Simulation summary

Calculations on CsScO2 [I-42d] with DFT (PBEsol) yield a computed Eg of 3.84 eV.
With hybrid DFT (HSE06), we obtain for potassium metaarsenite (KAsO2) [Pbcm] a computed Eg of 5.13 eV.
Calculations on Lu3GaZr2F20 [Pmn21] with hybrid DFT (HSE06) yield a computed Eg of 8.52 eV.
With DFT (r2SCAN), we obtain for Si12O23 [P1] a computed Eg of 4.88 eV.